{"compound": "monoclinic HfO2", "space_group": "P21/c", "system": "defect pair of hafnium-site niobium and an oxygen vacancy, on the O site with 4 Hf neighbours at a mean 2.20 Å, net spin 0 μB at charge +1 and 1 μB at charge 0", "method": "HSE", "remark": "such barriers missed their lab check, and real ones can be far lower", "height of the crossing point above the initial-state minimum in the configuration coordinate diagram, electron capture at q = +1 [eV]": 0.33, "Marcus barrier height for electron trapping at the defect with charge +1 [eV]": 0.30}